Crystal & Symmetry & System & Theory & Remark & Voronoi spin population of the atom [electrons] \\
\hline
monoclinic HfO2 & P21/c & C on O's site next to Mg on Hf's site, charge -1, spin 1/2, on the O site with 3 Hf at a mean 2.08 Å, about C1 symmetry, nucleus: Hf with 6 O at 2.08 to 2.31 Å and 1 C at 2.21 Å, 2.21 Å from the atom with the most spin & r2SCAN on HSE06 geometries & this charge is never the stable one & 0.013 \\